r²SCAN+rVV10 run on clean Cu(111) surface, C atom (bonded to 3 H and Ga) of intact adsorbed GaMe, surface coverage 1.14 nm⁻² finished: bonded C–H distance = 1.09 angstrom, bonded C–Ga distance = 1.94 angstrom, height relative to the topmost heavy atom of the surface before adsorption = 3.8 angstrom
ωB97M-V/SMD//B3LYP-D4 with 12 explicit outer waters and a learned potential's vibrations run on aqueous conversion of [Sr(C6H5O7)(H2O)5]⁻ (square antiprismatic, singlet, ligand bound by 1 alcohol OH and 2 carboxyl O, protonated at coordinated alcohol O) to [Sr(C6H5O7)(H2O)6]⁻ (dodecahedral, singlet, ligand bound by 2 carboxyl O, protonated at alcohol O), balanced by liquid water; ligand, in any protonation state: citrate (remark: not checked against measurements; unsure by about 10 kJ/mol) finished: ΔG⦵ at 25 °C = 21.0 kJ/mol
DFT-HSE06 run on Ge-I, substitutional Mg impurity (Mg_Ge), net charge -2 e finished: Mg–Ge distance to the 4 nearest Ge neighbors = 2.50 angstrom, Mg–Ge bond-stretching force constant (4 nearest Ge neighbours) = 6.6 eV/Å²
DFT-r2SCAN run on amorphous In-Zn oxide (In:Zn = 1:1), O atom (neighbours Zn at 1.93 Å (which has 4 O), Zn at 1.97 Å (4 O), In at 2.09 Å (5 O); 2.53 Å from the defect) at interstitial H (charge 0; as H on metal; nearest metals Zn at 1.7 Å, In at 2.2 Å, Zn at 2.3 Å, In at 2.6 Å and Zn at 2.9 Å) (remark: a learned potential made the glass; the structure isn't a minimum in HSE06; this form is never the stable one in HSE06) finished: integrated s spin density within the atom's PAW sphere = 0.002 electrons, p-projected spin density integrated over the atomic PAW sphere = 0.101 electrons
HSE06 on r²SCAN geometries run on a-InGaZnO (In:Ga:Zn = 4:2:3), In atom (bonded to 6 O; 3.03 Å from the defect) at interstitial H (charge +1; as a hydroxyl; nearest metals Zn at 2.4 Å, In at 2.4 Å, In at 2.7 Å, In at 2.8 Å and In at 3.0 Å) (remark: such values missed their lab check, which had only other elements; a learned potential made the glass; the sign means little, as η is near 1) finished: ¹¹⁵In quadrupole coupling C_Q (eQV_zz/h) = -144 MHz
G₀W₀@r²SCAN + r²SCAN relaxation energies run on 3C-SiC (F-43m), Nb on C's site (remark: less sure for a partly filled d or f shell; an unsure finite-size correction; a charge may not be stable; not converged with the cell's size; not checked against measurements) finished: E(2+/3+) - E_VBM = 0.62 eV
DFT-PBEsol run on GaN (wurtzite), Y content 33.3% of cation sites, (0001) layer, -3% biaxial strain, one quasi-random Ga₃₂Y₁₆N₄₈ structure, lowest polarization-inversion path found with no constraint on the path, 48 formula units (remark: not checked against measurements) finished: energy barrier for polarization reversal = 48.0 meV per formula unit
HSE06-D3(BJ)//r²SCAN+rVV10 run on Cu₂O(100) with 5.6 bridging OH/nm² (model of native copper oxide), reaction Hacac → acac* + H* (by O-H scission; Hacac = acetylacetone (enol)), 1.43 nm² supercell (remark: not checked against measurements) finished: energy of the adsorbed products relative to the separated reactants, with surface annealing = -0.91 eV
DFT-PBEsol run on the bcc Mo(110) / 28.5 O atoms per nm² / bcc Mo(110) junction, listed from the bottom up, close-packed rows parallel (remark: the same calculation in r2SCAN missed its lab check; an idealized interface; the parted faces rebuild; a lower structure may exist) finished: minimum work of separation = 0.93 J m⁻²
PBEsol + Boltzmann transport with a constant mean free path run on Ba₃Cd₂As₄ (C2/m), crystal structure from r²SCAN, cell edges b, c, a in order of increasing length (remark: the same calculation in r2SCAN missed its lab check; without dispersion, so weakly bound layers or chains may lie too far apart; its Fermi surface is small, so slight doping could change this greatly; it has a gap, or nearly one, in some functional, so may be no metal; so anisotropic that a polycrystal's value can lie far from the mean) finished: single-band carrier concentration at 295 K from the absolute value of the mean RH = 0.0859 ×10²² cm⁻³, Hall mobility per nanometre of carrier mean free path (T = 295 K) = 4.78 cm²/Vs
HSE06-D3(BJ)//r²SCAN+rVV10 run on unpassivated Si(100) surface, p(2×2) reconstruction with buckled dimers, etch step (*Si)2(*SiBr)SiBr → (*Si)2SiBr2 + *Si (Br moving from its neighbour; once the site has reacted with 1 Br2), 1.18 nm² surface cell (remark: r2SCAN+rVV10 missed its lab check on barriers; other bonds change too; the product isn't quite the equation's) finished: transition-state energy relative to the final state, ETS − EFS = 1.29 eV
CCSD(T)//ωB97X-D3(BJ) run on gas-phase dissociative electron attachment e⁻ + SiF3(OEt) → SiF3⁻ + OEt (remark: not checked against measurements; a structure keeps a stray imaginary mode) finished: thermodynamic energy threshold E_thr at 0 K = 3.11 eV